DFT results

Al8Mo3 in No. 12, v_Mo defect, lattice parameter β = 101 deg by r2SCAN (remark: this method missed its lab check on diffusion in compounds; a lower path may exist; uses lower magnetic states in which it wasn't relaxed) → migration energy along the b axis 3.81 eV, activation energy for diffusion along b (formation + migration), stoichiometric crystal at 300 °C 5.68 eV, Em (∥ b) from the lowest metastable minimum on the path 3.46 eV, Em along c 4.55 eV, activation enthalpy for diffusion parallel to c, ΔHf + ΔHm, at stoichiometry and 300 °C 6.42 eV
isolated Ag atom on unsupported graphene with a divacancy whose rim has 4 C sites occupied by N, as-landed position, N_sheet = 70 with PBC by r2SCAN+rVV10 → work function on the adatom side of the sheet 3.97 eV